According to r2SCAN, B diffusion along the Σ11 (113)[1-10] symmetric tilt grain boundary in bcc W (remark: this method missed its lab check) has a migration barrier of the interstitial B (along [1-10]) of 2.32 eV and a migration barrier of the interstitial B (along [33-2]) of 5.62 eV.
According to RPBE on r2SCAN geometries, Ni at the Nb position in niobium monocarbide [Fm-3m, No. 225] (remark: not checked against measurements; the ideal crystal is unstable in this method) has a solution energy (against bulk Ni and bulk Nb) of 3.73 eV.